ordered Cd0.8Hg0.2S (I-4, #82)
functional: Stillinger-Weber (force field)
remark: without LO-TO splitting
highest zone-center phonon: 377 cm-1

Ta2CS (R-3m, #166), -3.6% biaxial (10-10) strain at constant perpendicular cell length
functional: GGA-PBEsol
remark: without LO-TO splitting
highest zone-center phonon: 792 cm-1